Computed values

r²SCAN+rVV10 gives Te3O5F2 (space group No. 4) an εs of 18.